C40 niobium disilicide(0001) slab, slab thickness = 11.0 Å by PET-OMAD-S (machine-learned potential) => surface formation energy 2.13 J/m2
WSeTe (space group P-3m1), sheet, 4 ML by r²SCAN => EA 3.20 eV
SiGe (space group P1), Al substituting for Si (site 3 of 6), 1 in 12 by PET-OMAD-S (machine-learned potential) => substitution energy 0.44 eV
wolframite-type scandium tantalate(001) slab (space group P2/c), slab thickness = 10.3 Å by PBEsol => valence band maximum below the vacuum level 6.74 eV